At the HSE03+SOC level, tetragonal Co1 Si1 Ta4 [I422] (+1.6% uniaxial strain along [110]) shows a calculated electronic band gap of 0.0 eV.

At the DFT-PBEsol level, VPd3 [Pm-3m] (+0.8% biaxial strain in the (111) plane) (remark: not the ground state) shows a wavenumber of the lowest-lying optical phonon at the Brillouin zone centre (negative if imaginary) of 136.1 cm⁻¹.